Q: What does r²SCAN give for the MgMnVP2O8F2(01-1) surface in #2 (O termination above Mg and F)?
A: The workfunction is 5.65 eV.

Task: estimate the r²SCAN result for the (10-11) surface of Ti3Ru4Zn in R-3m (ending in Ru over Ti, Ru, Ti, Ru and Ti).
Answer: workfunction 3.93 eV

Task: estimate the r²SCAN result for the (111) surface of La2Pt3Ge in Pmm2 (ending in half a plane of Pt over Pt and 2 La).
Answer: workfunction 3.44 eV

Q: What does r²SCAN give for the intermetallic Sc4Pd2CuGa(0001) surface in #166 (half a plane of Cu termination above Sc)?
A: The workfunction is 3.11 eV.